Computed values

SOGGA predicts that tetragonal Sr4SbAsBr2 in I-4m2 has a longitudinal sound velocity v_l (polycrystalline) of 3.517 km s⁻¹, a speed of sound (shear waves, polycrystal) of 2.063 km s⁻¹ and a θ_D^el of 212.3 K.

optPBE-vdW gives a (001)-oriented surface of orthorhombic Ti5Ir6Zn intermetallic in Immm (12.3 Å film) (remark: doubtful: it includes the strain energy of another functional's geometry) a surface energy of 2.40 J m-2.

r²SCAN predicts that the (010) surface of In3BAs2Sb2 in Cm (8.4 Å film) has an avg. NN distance r_NN of 2.395 Å, a vertical distance between the film's topmost and bottommost nuclei of 7.108 Å and a minimum distance between any two atoms of 2.009 Å.

HSE predicts that La2Ni3PdAu3 in Cm (remark: doubtful: the cell and its end members may not have kept one structure) has an alloy formation enthalpy from the Fmmm parent compounds La2Ni3Pd4 and La2Ni3Au4 of -12.15 meV per atom.

GGA-PBEsol gives a (110)-oriented surface of monoclinic Lu5Ir2 intermetallic in C2/c (11.6 Å film) a near-Fermi-level density of states (DOS, window half-width ≈ 0.2 eV) of 0.834 states/eV per atom.

rVV10 gives In substituting for Fe (10-fold site) in Fe2Te in P-3m1 (1 in 16) a substitutional energy of 1.45 eV.

HSE gives the (100) surface of Sn4PSe3 in I4/mmm (11.6 Å film) a WF of 4.36 eV.

GGA-PBEsol gives a Sb-for-Se substitution (Sb_Se) in a sheet of WNb2S4Se2 (1 in 8) a near-Fermi-level density of states (DOS, window half-width ≈ 0.4 eV) of 0.524 states/eV per atom.

vdW-DF2 predicts that monoclinic Ti2SiGe3 in C2 has a near-Fermi-level density of states (DOS, window half-width ≈ 0.4 eV) of 0.385 states/eV per atom.

HISS predicts that a Ga-for-Ge substitution (Ga_Ge) in hexagonal dinickel germanide (Ni2Ge) in P63/mmc (1 in 12) has a near-Fermi-level density of states (DOS, window half-width ≈ 0.4 eV) of 0.358 states/eV per atom.

r2SCAN+D3(BJ) gives orthorhombic Ag3ClF5 in Imm2 a near-Fermi-level density of states (DOS, window half-width ≈ 0.4 eV) of 0.627 states/eV per atom.

PBEsol+SOC gives a (110)-oriented surface of tetragonal lanthanum uranium arsenide (LaUAs2) in P4/mmm (5.9 Å film) a near-Fermi-level density of states (DOS, window half-width ≈ 0.2 eV) of 1.605 states/eV per atom, a maximum local spin moment of 2.125 μ_B and a max. abs. orbital moment on a single atom of 3.326 μ_B.